Formula  Symmetry  Case  Functional  Remark  Result
P21/c-phase Hf0.5Zr0.5O2 with 12.5% of cation sites La, 6.25% of cation sites Ti and 3.12% of O sites vacant to compensate charge  -  stress-free, one quasi-random Hf13Zr13La4Ti2O62 cell  r²SCAN  not checked against measurements  one third of the trace of the optical dielectric tensor 4.73
clean 2×1-reconstructed Si0.5Ge0.5(001) surface  -  band of the antisymmetric C-H stretch of CH3 bonded to Si (2 modes per cell) at the reacting site after the step SiH3CH3(g) → SiH2CH3* + H* (at the two atoms of one dimer (bare Si and bare Si)), 2.5 nm² cell  r²SCAN+rVV10  the product may have lower forms  average length of the stretching bonds 1.093 Å; Cartesian force constant of the bonded pair projected onto the bond axis 30.2 eV/Å²
gaseous GeMe3(Me-amd)  -  name: (N,N'-dimethylacetamidinato)trimethylgermane  binary-encounter-Bethe (BEB) theory on G0W0 levels//ωB97X-D3(BJ)  not checked against measurements  ionization rate constant K_iz for Maxwellian electrons at T_e = 2 eV 9.8e-16 m³/s; ionization rate constant K_iz for Maxwellian electrons at T_e = 3 eV 6.9e-15 m³/s; ionization rate constant K_iz for Maxwellian electrons at T_e = 5 eV 4.2e-14 m³/s; ionization rate constant K_iz for Maxwellian electrons at T_e = 10 eV 2.1e-13 m³/s
indium zinc oxide (amorphous, 1 In per 1 Zn)  -  O atom (bonded to 3 In and 1 Zn; to 2 In and 1 Zn without the defect; 3.82 Å from the defect) at an O vacancy (charge 0; the missing O was bonded to 1 In and 3 Zn; nearest metals In at 1.9 Å, Zn at 2.0 Å, Zn at 2.3 Å, Zn at 2.4 Å and In at 2.9 Å)  r²SCAN  such values missed their lab check; a learned potential made the glass; it may ionize in a larger cell  oxygen-17 quadrupolar coupling C_Q 3.06 MHz; EFG tensor asymmetry 0.24
zinc-blende CdTe  F-43m  vacancy of Te next to a vacancy of Te, charge 0, atom: Cd with 3 Te at 2.77 Å, 3.4 Å from the defect  r²SCAN ΔSCF  such values missed their lab check, which had only other elements  Cd 3d core-level shift (CLS) referenced to the ideal bulk crystal 0.42 eV; initial-state Cd 3d binding-energy shift with respect to the pristine crystal 0.37 eV; final-state relaxation contribution to the Cd 3d BE shift from the perfect-lattice value 0.05 eV
titanium nitride  Fm-3m, no. 225  potassium impurity atoms dissolved, rich limits set by the pure elements or spontaneous vacancies, ignoring other compounds  r²SCAN  this method missed its lab check  equilibrium E_a for Ti-vacancy-assisted diffusion from the ground-state site, Ti-rich 5.79 eV; equilibrium activation energy for diffusion by the Ti vacancy mechanism, relative to its most stable site (N-rich limit) 3.57 eV
Ag_Si in C54-TiSi2(131) (Si/Ti termination, site depth 0.5 Å)  -  axes a < b < c  r²SCAN+rVV10 on rescaled rev-vdW-DF2 geometries  the same calculation in rev-vdW-DF2 missed its lab check on pure metals  substitution energy E_sub (Ag on the Si site, elemental solid reference states) 0.94 eV; segregation energy E_seg with respect to the same type of site at a depth of 4.6 Å (negative if this site is favoured) -1.48 eV
hexafluoroacetylacetone (enol) adsorbed on Si(100)-(2×1), with one NH2 and one H on each dimer, and every NH2 on the same side of the row  -  coverage 0.85 per nm², intact  r²SCAN+rVV10  at best metastable, as a reacted form is lower in r2SCAN+rVV10  shortest donor-H-to-acceptor distance in N-H···O hydrogen bonds from the surface 2.15 Å; largest change in d(C–F) from the free to the adsorbed molecule 0.010 Å
monoclinic HfO2  P21/c  N on O's site next to Sc on Hf's site, charge +1, spin 1/2, on the O site with 3 Hf at a mean 2.08 Å, about C1 symmetry, nucleus: Hf with 7 O at 2.07 to 2.26 Å, 3.1 Å from the atom with the most spin  PBEsol on HSE06 geometries  -  integrated spin magnetization in the atom's Voronoi volume 0.008 electrons
(benzene)(1,3-cyclohexadiene)ruthenium adsorbed on bare β-Mo2N(001)  -  coverage 0.69 per nm², intact  vdW-DF2  partly dissociated, with a bond stretched by over 18%; the surface is metastable, as it has a lower form  minimum Ru-Mo distance between adsorbate Ru and surface Mo 2.49 Å
CH3CH(CH3)OH* dissociation to CH3CH(CH2)OH* + H* on Cl/Mo(110) with 8.0 Cl atoms/nm²  -  1.12 nm² cell  harmonic transition-state theory on rev-vdW-DF2  this method missed its lab check on clean surfaces' barriers; the barrier may be too high, as the path starts above the reactants' lowest state; the layer rearranges into a higher form than its reference, and a lower one may exist; may be too fast, as any rise to the separated fragments isn't counted  log₁₀ of the reaction probability per gas-surface collision at 300 °C, without blocking by the layer -14.5
indium gallium oxide (amorphous, 1 In per 5 Ga)  -  O atom (of a hydroxyl; neighbours Ga at 1.89 Å (which has 4 O), Ga at 1.90 Å (4 O); H at 1.018 Å; 1.02 Å from the defect) at interstitial H (charge +1; as a hydroxyl; nearest metals Ga at 2.3 Å, Ga at 2.5 Å, Ga at 2.6 Å, Ga at 3.0 Å and Ga at 3.2 Å)  r²SCAN with half a core hole  such values missed their lab check; a learned potential made the glass  oxygen K-edge absorption threshold shift ΔE relative to the same atom in the absence of the defect 2.64 eV; defect-induced shift of the same atom's O K-edge absorption centroid 1.83 eV
amorphous multicomponent oxide with In, Ga and Zn cations in a mole ratio of 4:1:1  -  O atom (bonded to 4 In; 3.49 Å from the defect) at interstitial H (charge -1; as a hydroxyl; nearest metals Zn at 2.5 Å, In at 2.5 Å, In at 2.7 Å, In at 2.8 Å and In at 3.0 Å)  HSE06 on r²SCAN geometries  such values missed their lab check; a learned potential made the glass; metals trap two of the electrons, and in HSE06 such forms are almost never as stable as charge +1; includes a lasting rearrangement of the glass  oxygen-17 quadrupolar coupling C_Q 3.07 MHz
amorphous multicomponent oxide with In, Ga and Zn cations in a mole ratio of 3:2:1  -  O atom (bonded to 2 In and 1 Zn; 3.25 Å from the defect) at interstitial H (charge -1; as a hydroxyl; nearest metals Ga at 2.4 Å, In at 2.8 Å, Zn at 2.9 Å, Zn at 3.0 Å and Ga at 3.6 Å)  r²SCAN  such values missed their lab check; a learned potential made the glass; it may ionize in a larger cell; metals trap two of the electrons, and in HSE06 such forms are almost never as stable as charge +1; includes a lasting rearrangement of the glass  oxygen-17 quadrupolar coupling C_Q 5.82 MHz; EFG tensor asymmetry 0.14
formation of CH3CH(CH3)O* and H* from CH3CH(CH3)OH* on the Rh(111) slab with Cp preadsorbed at a surface density of 1.9 nm⁻²  -  1.57 nm² cell  harmonic transition-state theory on r²SCAN+rVV10//rev-vdW-DF2  the same calculation in rev-vdW-DF2 missed its lab check on clean surfaces' barriers; any barrier to entering the layer is left out; the slab's lower magnetic state isn't used; may be too fast, as any rise to the separated fragments isn't counted  log₁₀ of the reaction probability per gas-surface collision at 300 °C, without blocking by the layer -0.4
amorphous In-Ga-Zn oxide (In:Ga:Zn = 10:1:1)  -  Zn atom (bonded to 4 O at 1.91 to 2.10 Å), defect-free, quenched sample 7  r²SCAN  such values missed their lab check; a learned potential made the glass  C_Q(⁶⁷Zn) 26.2 MHz; EFG tensor asymmetry 0.55
interstitial Sr in a-Si:H with 10 at.% H  -  charge 0, mean over cells' lowest sites  HSE06 on r²SCAN geometries  not checked against measurements; a learned potential made the glass; the glass settled further in some cells  solution energy relative to an isolated Sr atom -3.21 eV
Si substituting for Ti at the coincidence interface of C54 TiSi2(001) with N-terminated TiN(111)  -  substituting on the most compressed Ti site, one antisite atom per 1.38 nm², matched at 7:19 surface cells, rotated by 4.2°, TiN strained by -3.1% and -3.6%, with a the shortest axis and c the longest  r²SCAN  not checked against measurements; an idealized interface, with no sites tried inside the TiN  impurity segregation energy with respect to a substitutional lattice site in bulk TiSi2 (negative if bound) -1.76 eV
amorphous HfSiO4  -  reaction Hf-O + CH3OH → Hf-OCH3 + H-O of one molecule with one Hf-O bond, at one 2.02 Å bond picked as typical, with the attacked Hf bonded to 6 O, and the leaving O to 3 Hf at angles of 113° and 147° to the bond, in the product  r²SCAN+rVV10  a learned potential made the glass; other bonds change too; the attacked bond doesn't fully break  Bader atomic charge Q of the attacked hafnium centre 2.64 e; Bader effective charge of the departing O atom -1.35 e; atoms-in-molecules (AIM) net charge of the molecule's oxygen -1.21 e; Bader effective charge of the H atom that undergoes transfer 0.64 e
aqueous-phase scission of the tin–oxygen bond in SnF3-OSn(OH)3 (a molecular model for SnO2) by the HF2⁻ ion  -  3 further explicit waters, etchant at 1 mol/L, a path on which the metal first binds the new group  r²SCAN-D4/SMD//B3LYP-D4  this method missed its lab check; includes the metal's uptake of water; the metal may hold too few waters; forms with a further bridge, which can be much lower, were left out  ΔG of the reactant complex vs. separated reactants (25 °C) -180.3 kJ mol⁻¹; first transition-state free energy with respect to infinitely separated reactants (tin–fluorine bond formation and hydrogen transfer, 25 °C) -136.4 kJ mol⁻¹; free energy of intermediate 1 (bond not yet cleaved, new ligand other than water bound to the metal) at 25 °C with respect to the separated reactants -219.0 kJ mol⁻¹; Gibbs energy of the second transition state relative to the separated reactants (Sn-F forms, Sn-O breaks and H transfer, 25 °C) -148.6 kJ/mol; Gibbs free energy of the second intermediate (bond intact, new non-water ligand on the metal) relative to the separated reactants at 25 °C -233.8 kJ mol⁻¹; ΔG‡ for Sn-O bond cleavage via TS3 measured from the separated reactants at 25 °C -153.7 kJ mol⁻¹
m-zirconia  -  substitutional scandium impurity at the zirconium site complexed with a substitutional germanium impurity at the zirconium site (Sc_{Zr}–Ge_{Zr}), charge -1, atom: O with 1 Ge at 1.91 Å, 2 Zr at 2.22 to 2.26 Å and 1 Sc at 2.67 Å, 1.9 Å from the defect  HSE06 ΔSCF on r²SCAN geometries  such values missed their lab check  O 1s binding energy shift with respect to the corresponding site in the pristine bulk -0.20 eV; O 1s core-level shift with respect to the site-averaged pristine bulk value 0.05 eV
splitting of chemisorbed CH3CCH into adsorbed CH2CCH and a hydrogen adatom on Al-terminated NiAl(100)  -  -  harmonic transition-state theory on optB88-vdW//rev-vdW-DF2  the same calculation in rev-vdW-DF2 missed its lab check on barriers  lg(k_fwd/s⁻¹) at 200 °C 1.6; lg(k_fwd/s⁻¹) at 300 °C 3.6; lg(k_fwd/s⁻¹) at 400 °C 4.9; log10 of the site-normalized backward rate constant in s⁻¹ at unit coverages, 300 °C 0.5; common logarithm of the reaction probability per molecule striking the surface from the gas at 300 °C 0.0
4H-silicon carbide  -  substitutional beryllium impurity at the silicon site complexed with a substitutional beryllium impurity at the silicon site (Be_{Si}–Be_{Si}), 4H polytype, charge -1, spin 1/2, on the hexagonal site of Si and the hexagonal site of Si, about C1 symmetry, nucleus: Si with 4 C at 1.87 to 1.89 Å, 1.87 Å from the atom with the most spin  r²SCAN on HSE06 geometries  -  integrated spin magnetization in the atom's Voronoi volume 0.002 electrons
otherwise H-terminated diamond (111) surface  -  reaction SiH2(g) → SiH2* (addition to dangling bonds; the Si atom bridges the two sites) at two neighbouring top atoms (bare C and bare C), 0.88 nm² cell  HSE06-D3(BJ)//r²SCAN+rVV10  not checked against measurements; a structure isn't fully relaxed; its electronic state is in doubt  E(product) − E(separated reactants) -4.42 eV
α-cristobalite SiO2(101) with 4.9 single silanols per nm²  -  O atom (in C2H7O3Si; bonded to 2 O) of the adsorbed product of the step O-SiHMe2* + O3 → O-SiMe2(OOOH)* (earlier: SiH2Me2 binds at O-H and loses H as H2), coverage 0.61 per nm²  r²SCAN on r²SCAN+rVV10 geometries  the product may have lower forms  Q_Bader of O (ground state) -0.04 e
the aqueous cleavage of the Si-N bond of Si(NH2)(OH)2-NH2 (a cluster model of silicon nitride) by OH⁻  -  3 further explicit waters, etchant at 1 mol/L, associative path  ωB97M-V/SMD//B3LYP-D4  this method missed its lab check  ΔG for forming the fourth intermediate, an adduct, from the isolated reactants at 25 °C 3.6 kJ mol⁻¹; G(TS4) − G(separated reactants) for Si-N cleavage at 25 °C 5.5 kJ mol⁻¹
amorphous In-Ga-Zn oxide (In:Ga:Zn = 1:2:1)  -  Zn atom (bonded to 4 O; 3.78 Å from the defect) at interstitial H (charge -1; as H on metal; nearest metals Ga at 1.6 Å, Ga at 1.8 Å, Ga at 2.8 Å, In at 3.0 Å and Ga at 3.2 Å)  r²SCAN  such values missed their lab check; a learned potential made the glass; usually not the lowest form at this charge  C_Q(⁶⁷Zn) 24.9 MHz; EFG tensor asymmetry 0.21
indium  I4/mmm, no. 139  body-centred tetragonal structure, in shear on (011) along [11-1], other stresses relaxed  r²SCAN  in r2SCAN the structure is unstable, or nearly so, even before it's strained  ΔV/V_0 at shear strain γ = 1.4% 0.0 %; ΔV/V_0 at shear strain γ = 2.4% 0.0 %; ΔV/V_0 at shear strain γ = 3% 0.0 %; ΔV/V_0 at shear strain γ = 3.5% -0.1 %; ΔV/V_0 at shear strain γ = 3.9% 0.0 %; ΔV/V_0 at shear strain γ = 4.4% 0.0 %
freestanding (0001)-oriented film of wurtzite ZnO (P63mc, 7 cation layers thick)  -  2×2 cell, with 2 × (OH⁻ added on the positive face and H⁺ added on the negative face), doped with 1 Be for Zn per 36 Å² cell, dopants in the middle layers  r²SCAN+rVV10  not checked against measurements  mean change on doping in the bond vectors of cation layer 7, counted from the polarization's positive face 0.02 Å
HF etching of the Sn-O bond of the Sn(OH)3-OIn(OH)2(H2O) cluster (model of an In, Ga, Zn or Sn oxide, e.g. IGZO or ITO) in water  -  3 further explicit waters, etchant at 1 mol/L, a path on which the metal first binds the new group  ωB97M-V/SMD//B3LYP-D4  this method missed its lab check; the metal has fewer neighbors than in many solids, so may react far more easily than its film; the metal may hold too few waters; ωB97M-V's barriers on metals are below measured ones; forms with a further bridge, which can be much lower, were left out  free energy of activation ΔG_act (25 °C, max. rise from reactants or any prior minimum) 53.6 kJ mol⁻¹; log10 of the per-bond transition state theory rate in s⁻¹ at 25 °C in 1 M etchant 3.4
splitting of chemisorbed CH2NH2 into adsorbed CHNH2 and a hydrogen adatom on Si-terminated Mo5Si3(110)  -  -  RPBE//rev-vdW-DF2  -  activation barrier relative to the adsorbed reactant 0.98 eV
niobium  Im-3m, no. 229  interstitial fluorine (F_{i}), under 1 bar of F2, if no compound forms  RPBE on rescaled r²SCAN geometries  not checked against measurements; beyond the dilute limit, so only a formal value  log10 of the equilibrium concentration of dissolved F in atoms per host atom at 100 °C 14.9; log10 of the equilibrium concentration of dissolved F in atoms per host atom at 400 °C 6.6; log10 of the equilibrium concentration of dissolved F in atoms per host atom at 800 °C 2.9